missing O atom near the interface of noncrystalline SiO2 with the β-Ga2O3(-201) surface, 2.9 Å from interface 1 on the β-Ga2O3 side, 4-fold Ga-coordinated site by hybrid DFT (HSE06) (remark: one site in one model; a metastable level; this method missed its lab check; includes rebonding) -> vertical level above valence band of β-Ga2O3 (charge +1 to 0) 4.08 eV, relaxation energy after the vertical transition from charge +1 to 0 1.57 eV, vertical level above valence band of β-Ga2O3 (charge 0 to +1) 0.66 eV, relaxation energy after the vertical transition from charge 0 to +1 1.86 eV, mass-weighted atomic displacement on charge capture or emission, ΔQ (+1/0) 9.3 amu^½ Å